Simulation summary

HSE06 gives the H-decorated V_O near the interface between SiO$_{2}$ and the polar GaN surfaces (amorphous SiO$_{2}$ on GaN(0001) (Ga face), interface no. 1, 5.8 Å from the interface into the SiO$_{2}$) (remark: one site in one model) a net spin polarization N↑ − N↓ in charge state -1 of 0.00 μ_B, a shortest bond length of the H atom, to Si, charge state -1 of 1.467 Å and an IAO charge of the H atom, charge state -1 of -0.19 e.